Calculated properties

Crystal  Case  Functional  Remark  Mo 3d5/2 binding energy (referenced to the Fermi level, calibrated to one measured line) [eV]  ΔE_B(Mo 3d5/2) relative to the substrate line [eV]
bare Mo(110) surface  surface Mo atom (bonded to 10 Mo, and to Si of the adsorbate; level with the adsorbate-free surface's top heavy atom) beside the adsorbed product of the step SiMe3(NMe2) → SiMe3* + NMe2*, adsorbed at a surface density of 0.89 × 10¹⁴ per cm²  PBEsol ΔSCF on r2SCAN+rVV10 geometries  its lab check passed, but had no case like this; the product may have lower forms  227.58  -0.32